Computed values

## InYSe2 (indium yttrium selenide) (space group C2/c, #15)
r2SCAN results
cell volume per atom: 26.3 A^3/atom

## MnCoP (manganese cobalt phosphide) (space group P-62m, #189)
optB88-vdW results
remark: doubtful: it includes the strain energy of another functional's geometry
heat of formation: -0.56 eV per atom

## In3Ga2As2Sb3 (space group C2), on the lattice of In3Ga2P2Sb3
evGW0@r²SCAN results
calculated smallest valence-to-conduction band gap at the same k-point: 0.900 eV

## SnZr2Te3Se3 (space group P3m1, #156)
LDA results
mean density of states in a window of roughly ±0.2 eV centred on E_F: 0.274 states/eV per atom